Within r²SCAN, trigonal Si3N4 (No. 159) (α-Si3N4-type structure, pulled along [10-10], all other stress components zero) is found to have a d(Si–N) of the most stretched bond at tensile strain ε = 12.5% of 1.891 Å, a d(Si–N) of the most stretched bond at tensile strain ε = 15% of 1.952 Å, a d(Si–N) of the most stretched bond at tensile strain ε = 17.5% of 2.073 Å and a d(Si–N) of the most stretched bond at tensile strain ε = 18.8% of 2.193 Å.